first intermediate for Ga-O bond breaking with aqueous HF₂⁻ as the etching species (Ga₂O₃ represented by the Ga(OH)₂(H₂O)-OGa(OH)₂(H₂O) cluster), 3 further explicit waters, etchant at 1 mol/L, a path on which the metal first binds the new group; at this point: with the bond whole and a new group other than water on the metal by ωB97M-V/SMD//B3LYP-D4 → Ga-O Wiberg bond order (bond to the leaving group) 0.53, intrinsic atomic orbital charge on the central Ga 1.42 e, intrinsic atomic orbital charge on the leaving O -0.85 e, Ga-F Wiberg bond order (new bond) 0.58
the first transition state in the aqueous cleavage of the Ga-O bond of Ga(OH)F(H2O)-OGa(OH)2(H2O) (a cluster model of Ga2O3) by HF, 3 further explicit waters, etchant at 1 mol/L, a path on which the metal first binds the new group; at this point: Ga-F forms and 2 H transfers by ωB97M-V/SMD//B3LYP-D4 → Ga-O Wiberg bond order (bond to the leaving group) 0.48, intrinsic atomic orbital charge on the central Ga 1.40 e, intrinsic atomic orbital charge on the leaving O -0.83 e, Ga-F Wiberg bond order (forming bond) 0.16
Ga(OH)₂(H₂O)–OSi(OH)₃ in aqueous solution, starting species, no attack yet on the dash-marked bond by ωB97M-V/SMD//B3LYP-D4 → Ga-O Wiberg bond order (bond to the leaving group) 0.61, intrinsic atomic orbital charge on the central Ga 1.41 e, intrinsic atomic orbital charge on the leaving O -1.03 e, HOMO energy -11.000 eV, LUMO energy (may be a diffuse state) 0.360 eV
the first intermediate in the aqueous cleavage of the Ga-O bond of Ga(OH)2(H2O)-OSi(OH)3 (a cluster model of a silicate of Ga) by F⁻, 3 further explicit waters, etchant at 1 mol/L, a path on which the metal first binds the new group; at this point: with the bond whole and a new group other than water on the metal by ωB97M-V/SMD//B3LYP-D4 → Ga-O Wiberg bond order (bond to the leaving group) 0.62, intrinsic atomic orbital charge on the central Ga 1.40 e, intrinsic atomic orbital charge on the leaving O -1.03 e, Ga-F Wiberg bond order (new bond) 0.57
transition state in the aqueous cleavage of the Ga-O bond of Ga(OH)2(H2O)-OSn(OH)3 (a cluster model of an oxide of In, Ga, Zn or Sn, such as IGZO or ITO) by acid hydrolysis with H3O⁺, 3 further explicit waters, etchant at 1 mol/L, hydrolysis; at this point: Ga-O breaks by ωB97M-V/SMD//B3LYP-D4 → Ga-O Wiberg bond order (bond to the leaving group) 0.13, intrinsic atomic orbital charge on the central Ga 1.41 e, intrinsic atomic orbital charge on the leaving O -0.87 e
aqueous Ga(OH)2(H2O)-OSn(OH)3, before any attack on the bond shown by the dash by ωB97M-V/SMD//B3LYP-D4 → Ga-O Wiberg bond order (bond to the leaving group) 0.67, intrinsic atomic orbital charge on the central Ga 1.39 e, intrinsic atomic orbital charge on the leaving O -1.02 e, HOMO energy -10.922 eV, LUMO energy (may be a diffuse state) -0.224 eV
second transition state in the aqueous cleavage of the Ga-O bond of Ga(OH)2(H2O)-OIn(OH)2(H2O) (a cluster model of an oxide of In, Ga, Zn or Sn, such as IGZO or ITO) by HF2⁻, 3 further explicit waters, etchant at 1 mol/L, a path on which the metal first binds the new group; at this point: Ga-F forms by ωB97M-V/SMD//B3LYP-D4 → Ga-O Wiberg bond order (bond to the leaving group) 0.50, intrinsic atomic orbital charge on the central Ga 1.36 e, intrinsic atomic orbital charge on the leaving O -0.86 e, Ga-F Wiberg bond order (forming bond) 0.13
third transition state in the aqueous cleavage of the Ga-O bond of Ga(OH)2(H2O)-OGa(OH)2(H2O) (a cluster model of Ga2O3) by HO2⁻ (keeping its O-O bond), 3 further explicit waters, etchant at 1 mol/L, a path on which the metal first binds the new group; at this point: 2 H transfers by ωB97M-V/SMD//B3LYP-D4 → Ga-O Wiberg bond order (bond to the leaving group) 0.63, intrinsic atomic orbital charge on the central Ga 1.32 e, intrinsic atomic orbital charge on the leaving O -0.96 e
the fourth transition state in the aqueous cleavage of the Ga-O bond of Ga(OH)2(H2O)-OGa(OH)2(H2O) (a cluster model of Ga2O3) by HO2⁻ (keeping its O-O bond), 3 further explicit waters, etchant at 1 mol/L, a path on which the metal first binds the new group; at this point: Ga-O breaks by ωB97M-V/SMD//B3LYP-D4 → Ga-O Wiberg bond order (bond to the leaving group) 0.12, intrinsic atomic orbital charge on the central Ga 1.33 e, intrinsic atomic orbital charge on the leaving O -0.88 e
the second intermediate in the aqueous cleavage of the Ga-O bond of GaF2(H2O)-OGa(OH)2(H2O) (a cluster model of Ga2O3) by HF2⁻, 3 further explicit waters, etchant at 1 mol/L, a path on which the metal first binds the new group; at this point: with the bond whole and a new group other than water on the metal by ωB97M-V/SMD//B3LYP-D4 → Ga-O Wiberg bond order (bond to the leaving group) 0.39, intrinsic atomic orbital charge on the central Ga 1.36 e, intrinsic atomic orbital charge on the leaving O -0.83 e
intermediate for Ga-O bond breaking in Ga₂O₃ wet etching by aqueous Cl⁻ (cluster model Ga(OH)₂(H₂O)-OGa(OH)₂(H₂O)), 3 further explicit waters, etchant at 1 mol/L, a path on which the metal first binds the new group; at this point: with the bond whole and a new group other than water on the metal by ωB97M-V/SMD//B3LYP-D4 → Ga-O Wiberg bond order (bond to the leaving group) 0.51, intrinsic atomic orbital charge on the central Ga 1.21 e, intrinsic atomic orbital charge on the leaving O -0.84 e, Ga-Cl Wiberg bond order (new bond) 0.83
first transition state in the aqueous cleavage of the Ga-O bond of Ga(OH)2(H2O)-OIn(OH)2(H2O) (a cluster model of an oxide of In, Ga, Zn or Sn, such as IGZO or ITO) by HF, 3 further explicit waters, etchant at 1 mol/L, a path on which the metal first binds the new group; at this point: Ga-F forms by ωB97M-V/SMD//B3LYP-D4 → Ga-O Wiberg bond order (bond to the leaving group) 0.49, intrinsic atomic orbital charge on the central Ga 1.33 e, intrinsic atomic orbital charge on the leaving O -0.85 e, Ga-F Wiberg bond order (forming bond) 0.14
third transition state in the aqueous cleavage of the Ga-O bond of Ga(OH)2(H2O)-OGa(OH)2(H2O) (a cluster model of Ga2O3) by HF2⁻ with NH4⁺, 3 further explicit waters, etchant at 1 mol/L, its parts already together, a path on which the metal first binds the new group; at this point: Ga-O breaks by ωB97M-V/SMD//B3LYP-D4 → Ga-O Wiberg bond order (bond to the leaving group) 0.09, intrinsic atomic orbital charge on the central Ga 1.42 e, intrinsic atomic orbital charge on the leaving O -0.86 e